Simulation summary

We ran MS-B86bl on CrAlSe3 [Cmc21] and found that its largest spin moment on one atom is 3.082 μB.

We ran LDA on Fe2IrAl3 [#123] and found that its calculated band gap is 0.00 eV.

We ran HSE06 on CaFeIrP2 [I-4m2] (remark: doubtful: it includes the strain energy of another functional's geometry) and found that its formation energy is -0.67 eV/atom.

When a Cr_Ta center in Zn3Ta2O8 [#15] (substitution level 1/4) is calculated with r²SCAN (remark: doubtful), the largest spin moment on one atom is 0.964 μB.

We ran HISS on Ba2Ir2S3O [Pm] and found that its calculated band gap is 0.00 eV.

We ran optPBE-vdW on a Co_Te center in paratellurite (tellurium dioxide) (substitution level 1/8) (remark: doubtful: it includes the strain energy of another functional's geometry) and found that its substitution energy is 1.87 eV.

When a Va_H^{×} center in K2NaCrH6 [#225] (cell size N_atoms = 30) is calculated with PBEsol+DMFT, the largest lasting moment of a d shell in the paramagnet is 3.950 μB and the largest instantaneous moment of a d shell is 4.056 μB.

When a Va_Se^{×} center (site 2 of 3) in Ba2TiSe4 [#11] (cell size N_atoms = 28) is calculated with HSEsol, the calculated widest gap near the Fermi level is 1.202 eV, the calculated gap between filled and empty levels is 1.067 eV, the net spin moment of the cell is 2 μB and the largest spin moment on one atom is 1.223 μB.

When a neutral N vacancy in Ba3SnN [Pm-3m] (40-atom cell, from the pure elements) is calculated with PBEsol, the formation energy is -0.99 eV.

When an Al_Ti center in TiSnS4 [#82] (substitution level 1/5) is calculated with PBEsol (remark: doubtful: the moment doesn't fit the electron count, so bands are partly filled on this k-mesh), the calculated widest gap near the Fermi level is 0.968 eV and the calculated gap between filled and empty levels is 0.000 eV.

We ran HSEsol on Sr3Al2Si2 (010) [#71] (9.5 Å thick layer) and found that its work function is 3.24 eV.

When a Sn_Sb center (site 1 of 3) in In5GaP3Sb3 [#156] (substitution level 1/9) is calculated with mBEEF (remark: doubtful: the moment doesn't fit the electron count, so bands are partly filled on this k-mesh), the net spin moment of the cell is 0.525 μB and the largest spin moment on one atom is 0.072 μB.

When TiCoNiZn [F-43m] is calculated with LDA, the density of states within about 0.4 eV of the Fermi level is 0.758 states/eV per atom.

When Sc2Co2Si [C2/c] is calculated with TASK, the density of states within about 0.2 eV of the Fermi level is 0.784 states/eV per atom.

When Pd substituting for Au (7-fold site) in Au3Sn2Sb2 [C2/m] (1 in 12) is calculated with LDA, the density of states within about 0.4 eV of the Fermi level is 0.431 states/eV per atom.

When Sc substituting for Y in Y2Cu6Al [P-3m1] (1 in 6) is calculated with optB88-vdW, the density of states within about 0.4 eV of the Fermi level is 0.512 states/eV per atom.